DFT results

When RhCuO2 (#194) is calculated with r²SCAN, the net magnetic moment is 0.00 μB/atom.
When the (10-1) surface of Ac2Si2O7 (P21/c) is calculated with r²SCAN, the surface energy is 0.70 J/m2.
When Be2ZnSe3 (#160) (temperature: 300, grain: 20) is calculated with r2SCAN+rVV10, the lattice thermal conductivity in its best direction at 300 K by the Boltzmann equation in r2SCAN is 28.10 W/(m K), the mean lattice thermal conductivity with one isotope of each element at 300 K by the Boltzmann equation in r2SCAN is 27.81 W/(m K), the share of the heat-carrying phonons' scattering that is by four-phonon collisions at 300 K by the Boltzmann equation in r2SCAN is 9.2 %, the free path beyond which half of the heat is carried at 300 K by the Boltzmann equation in r2SCAN is 97.1 nm, the lattice thermal conductivity along a at 300 K by the Boltzmann equation in r2SCAN is 28.10 W/(m K) and the lattice thermal conductivity along b at 300 K by the Boltzmann equation in r2SCAN is 28.10 W/(m K).
When Cs4Dy3BiSe2S6 (R-3m) is calculated with HSE (remark: 4f levels left out), the calculated band gap is 2.97 eV.
When Ti2NbH7 (P-3m1) is calculated with r²SCAN, the calculated band gap is 0.00 eV.
When InRbIBr (#62) is calculated with HSE06+D3, the calculated least direct gap is 1.52 eV and the density is 4.36 g/cm³.
When LuSi3O (#164) (temperature: 300) is calculated with r2SCAN+rVV10, the lattice thermal conductivity along c at 300 K by the Boltzmann equation in r2SCAN is 6.99 W/(m K).
We ran r²SCAN on HgBa2F6 (#14) and found that its density is 5.77 g/cm³, its energy above competing phases is 23 meV/atom and its cohesive energy is 4.39 eV/atom.
We ran r²SCAN on Be2LiNa2F7 (#113) and found that its density is 2.49 g/cm³, its energy above competing phases is 4 meV/atom and its cohesive energy is 4.77 eV/atom.
We ran r2SCAN+U on BaMnFeF7 (P21/c) and found that its density is 4.58 g/cm³ and its energy above competing phases is -8 meV/atom.
We ran r²SCAN on the (114) surface of Sc3CoGa11 (P4/mmm) (no spin) and found that its work function is 4.37 eV.
When TaTiN2 (#194) is calculated with r²SCAN, the root-mean-square Fermi velocity is 3.83 10⁵ m/s, the plasma frequency along a is 3.95 eV, the plasma frequency along b is 3.95 eV, the plasma frequency along c is 4.89 eV and the ratio of the highest to the lowest plasma frequency is 1.24.
When Sc3ON2 (#71) is calculated with r2SCAN, for the best-conducting or the mean polarisation, the energy of the lowest plasmon for the best-conducting or the mean polarisation is 2.14 eV.
When Ba4LiGe2ON5 (#1) is calculated with r²SCAN, the net magnetic moment is 0.00 μB/atom.
We ran r²SCAN on AlLaN2 (#152) (remark: without LO-TO splitting) and found that its highest zone-center phonon frequency is 828 cm-1.
We ran HSE on AgHgCdInS4 (I-4) and found that its calculated band gap is 1.31 eV.